Computed values

Task: estimate the r2SCAN on r2SCAN+rVV10 geometries result for a surface O atom (bonded to H, and to O of the adsorbate; accepting an H bond from O, donating an H bond to O; 0.1 Å above the adsorbate-free surface's top heavy atom) beside reacted atomic O (turned into HO2 (with OH from the slab, on Si)) on α-cristobalite SiO2(101) with 4.9 single silanols per nm² (coverage 0.61 per nm²) (remark: other products may be lower; less sure, as electrons probably drifted into a level that the hole pulls down).
Answer: net Bader charge of the core-ionized oxygen atom, core-hole charge included -0.42 e

Task: estimate the r2SCAN result for In on Hf's site next to a vacancy of O in monoclinic HfO2 in P21/c (charge -1, on the O site with 3 Hf at 2.04 to 2.14 Å).
Answer: atoms-in-molecules (AIM) charge of one oxygen atom 2.4 Å from the defect's center -1.27 e, atoms-in-molecules (AIM) charge of one oxygen atom 2.5 Å from the defect's center -1.28 e, atoms-in-molecules (AIM) charge of one hafnium atom 2.5 Å from the defect's center 2.53 e, atoms-in-molecules (AIM) charge of one oxygen atom 2.6 Å from the defect's center -1.33 e, atoms-in-molecules (AIM) charge of one hafnium atom 2.6 Å from the defect's center 2.52 e and atoms-in-molecules (AIM) charge of one oxygen atom 2.7 Å from the defect's center -1.33 e